At the r2SCAN level, a Zn atom (neighbours O at 1.90, 1.94 and 1.98 Å; nearest metal In at 2.93 Å; 2.08 Å from the defect) at an O vacancy (charge +1; the missing O was bonded to 1 Ga and 3 Zn; nearest metals Ga at 1.9 Å, Zn at 2.1 Å, Zn at 2.8 Å, Zn at 3.1 Å and Ga at 3.3 Å) in amorphous InGaZnO4 (cooled at 3 K/ps) (remark: a learned potential made the glass; it may ionize in a larger cell; this form is never the stable one in HSE06) shows a local s spin magnetization inside the PAW sphere of 0.009 electrons, a p component of the local spin magnetization in the PAW sphere of 0.010 electrons and a d component of the site-projected spin magnetisation (PAW sphere) of 0.008 electrons.